Within r2SCAN+D3(BJ)-ATM, neutral interstitial oxygen in Pd4Sb3SnSr2 (P-4m2) (30 atoms/cell) is found to have an average DOS within approximately ±0.4 eV of the Fermi level of 0.429 states/eV per atom.

Within HSE06 hybrid DFT, a (010)-cut slab of IrRhW (roughly 9 angstroms thick, using the ordered phase's crystallographic axes, outermost iridium atoms replaced by cobalt) is found to have a net magnetization of 0.35 μ_B/atom.

A neutral calcium-on-indium antisite in double perovskite Ca2InO6Os (40-atom host supercell, chemical potentials taken from the elemental phases) was studied in SevenNet-l3i5 (machine-learned potential) (remark: not the ground state), where its defect formation energy equals -3.27 eV.

A neutral vacant iridium site (site 1 of 2) in Al16Ir7Ti6 (Fm-3m) (29 atoms/cell) was studied in MS-B86bl, where its average DOS within approximately ±0.4 eV of the Fermi level equals 0.458 states/eV per atom.

As2La3P(100) (Immm) (slab thickness = 8.6 Å) was studied in r2SCAN meta-GGA, where its E_vac − E_VBM equals 3.55 eV.

Within DFT-LDA, a freestanding sheet of ordered WS1.5Te0.5 (P2/m) (3-layer slab) is found to have a mh* (harmonic average over directions) of 0.925 m_e.

CoNi3 (P4/mmm) was studied in MEAM (force field), where its GH equals 94.45 GPa, its aggregate Young's modulus Y (VRH) equals 244.4 GPa, its C11 equals 343.8 GPa, its C12 equals 93.50 GPa, its C13 equals 157.2 GPa and its C33 equals 276.5 GPa.

Within HSE06 hybrid DFT, Cd substituting for Zn in Nb4ZnSnC2 (P-6m2) (1 in 4) is found to have an energy of substitution of 0.20 eV.